TaNbN2 (space group Pmm2, No. 25) by PBE => electronic density of states near the Fermi level (within about 0.4 eV) 0.088 states/eV per atom
wurtzite GaP by r2SCAN => heat of formation -0.5 eV/atom [lab value: GaP (sphalerite, F-43m): formation enthalpy = -24.4 kcal/mol (298 K, dissociation pressure)]
Zr3N4 (space group I-43d) by r2SCAN => compression modulus 127 GPa [lab value: Zr3N4 (cubic, I-43d): bulk modulus = 224 GPa]
InGa3Se3S (space group P3m1, No. 156), Al on the Ga site (Al_{Ga}) (site 1 of 3), 1-in-12 replacement by r²SCAN+D3(BJ) => lattice parameter along the a axis 3.769 Å, length of lattice vector c 16.19 Å, avg. dopant–NN distance (4 neighbors) 2.417 Å, ΔV_atom/V_atom -0.056 %
(010)-oriented MnFeCo2 surface (space group Imm2, No. 44), 6.0 Å thick film by PBEsol => magnetic moment per atom 2.3 μ_B/atom
(11-20)-oriented HgZnTe2 surface (space group R3m, No. 160), 4.5 Å thick film by PBE => E_vac − E_VBM 5.3 eV
SrAgCoAs2 (space group P4/nmm), (100) surface, 4.4 Å film by PBE => nearest-neighbor distance averaged over all atoms 2.551 Å, distance between the top and bottom atomic planes of the slab 2.894 Å, minimum interatomic distance 2.282 Å
CrTaO4 (space group I41md, No. 109) by PBE+rVV10L+U => largest atomic spin magnetic moment 2.876 Bohr magnetons